When TaCoNi8Al2 in P4/mmm is calculated with PBE, the total magnetic moment per atom is 0.11 Bohr magnetons per atom.

We ran AM05+U on GdYN₂ in P6̄m2, hexagonal (P = 5 GPa) and found that its total magnetic moment per atom is 1.75 Bohr magnetons per atom.

When FeTa2O6 in P42/mnm (spins alternating (001) planes) is calculated with PBEsol, the total magnetic moment per atom is 0.00 Bohr magnetons per atom.

We ran r2SCAN on VSnS₃Se in P3m1, trigonal and found that its total magnetic moment per atom is 0.17 Bohr magnetons per atom.

We ran PBEsol on MnCoAlSn in F4̄3m, cubic and found that its total magnetic moment per atom is 1.07 Bohr magnetons per atom.

We ran PBE on CsTiSSe in Pmm2 and found that its total magnetic moment per atom is 0.25 Bohr magnetons per atom.

We ran PBE on Fe₉Pt₂Pd in P4/mmm, tetragonal and found that its total magnetic moment per atom is 2.13 Bohr magnetons per atom.

When a sheet of VNBr (on the lattice of NbNBr) is calculated with PBE, the total magnetic moment per atom is 0.33 Bohr magnetons per atom.

When MnPdCo₂ in P4mm, tetragonal is calculated with PBE, the total magnetic moment per atom is 1.75 Bohr magnetons per atom.

When MnVN₂ in R3̄m, rhombohedral (-1% uniaxial strain parallel to [112̄0]) is calculated with PBE, the total magnetic moment per atom is 0.82 Bohr magnetons per atom.

We ran PBE+U on RbV₃TaO₉ in Pmn2₁, orthorhombic and found that its total magnetic moment per atom is 0.21 Bohr magnetons per atom.

When MgNiO₂ in P3̄m1, trigonal is calculated with revPBE, the total magnetic moment per atom is 0.50 Bohr magnetons per atom.